Simulation summary

PdNb2S6 (C2/m); DFT-LDA; E_f: -1.10 eV atom⁻¹
GaIn3Se4 (I-42m); PET-MAD-S 1.6 (machine-learned potential); atomic volume: 27.3 Å³/atom
ZnHfO3 (R32), +0.75% uniaxial strain parallel to [0001]; GGA-PBEsol; theoretical E_gap: 3.31 eV
Pb2ZrTiO6 (P4mm); GGA-PBE; theoretical minimum direct band gap: 2.912 eV
CoPt3Cu2 (P3m1), -3% biaxial strain in the (11-20) plane; GGA-PBEsol; relative change in the (11-20) interplanar spacing: 2.973 %
Ti2NiCoO6 (R3), +2.4% uniaxial strain parallel to [0001]; rigid-ion Morse (force field) (remark: not the ground state); atomic volume: 10.7 Å³/atom
Cs2PbCdBr6 (P4/mmm); GGA-PBEsol; me*: 0.31 mₑ
Al3As2Sb (Imm2), +2.25% [100]/[001] shear strain; GGA-PBE; theoretical E_gap: 1.09 eV
TiHfSr2O6 (Amm2); WC; me*: 1.74 mₑ
Lu2YAlO6 (R32); MACE-MPA-0 (machine-learned potential); Voigt–Reuss–Hill shear modulus: 35.36 GPa; polycrystalline Young's modulus (Hill): 96.98 GPa; stiffness matrix element C11: 244.0 GPa; stiffness matrix element C12: 151.9 GPa; stiffness matrix element C13: 71.18 GPa; stiffness matrix element C33: 140.4 GPa
TaNbO5 (P21/m), -1.2% uniaxial strain along [010]; PBE0@PBE; theoretical minimum direct band gap: 4.719 eV
MgSr2TeO6 (P4/mmm), at 4 GPa; GGA-PBEsol; atomic volume: 12.5 Å³/atom
La2FeScO6 (P4/mmm); r²SCAN; density of states within about 0.2 eV of the Fermi energy: 0.183 states/eV per atom; spin polarisation near the Fermi level: 12.35 %; max. atomic spin moment ms: 3.371 μ_B
HgCd2F6 (Immm), under biaxial strain of -1% in the (100) plane; SevenNet-l3i5 (machine-learned potential); atomic volume: 14.1 Å³/atom
CrTiNa4O6 (C2/c); PBE+U; atomic volume: 11.2 Å³/atom
Bi2Se2Te, 2D sheet, both in-plane lattice constants changed by -1.5%; PBE+D3(BJ); theoretical E_gap: 1.26 eV
Sc2InAl3N6 (Cm), -1.5% biaxial strain in the (001) plane; r²SCAN; atomic volume: 10.0 Å³/atom
PtIrGeSi (P21/m), -1.5% uniaxial strain parallel to [010]; GGA-PBEsol; theoretical E_gap: 0.00 eV
AlAgPtRu2 (I4mm), +4.5% uniaxial strain parallel to [110]; MS2; density of states within about 0.2 eV of the Fermi energy: 1.000 states/eV per atom; σ (uniaxial, tension positive): 8.232 GPa
Ga2InP2As (I-4m2); PET-OMAD-S (machine-learned potential); stiffness matrix element C44: 45.12 GPa
beta-V2Zn2O7 (C2/m); GGA-PBE; minimum first-shell coordination distance d_min of O: 1.700 angstrom; longest O bond length in the first coordination shell: 1.766 angstrom
AlBCSe (P3m1); rVV10; crystallographic density Dx: 4.184 g/cm3; mean NN distance: 2.091 angstrom; cell length a: 2.878 angstrom; c-axis lattice parameter: 7.126 angstrom; average nearest-neighbor distance at the 3-coordinate Se site: 2.651 angstrom
SnMg6O7 (R-3m); GGA-PBEsol; theoretical minimum direct band gap: 1.022 eV
BiLiO2 (P4mm); HSE06@PBE (remark: doubtful: the step to a band edge, which was taken from another method's bands, may not hold here); theoretical E_gap: 2.00 eV